DFT results

Hf3Si2N6 (space group P-3m1, No. 164) | DFT (r2SCAN) | average volume per atom 11.7 A^3/atom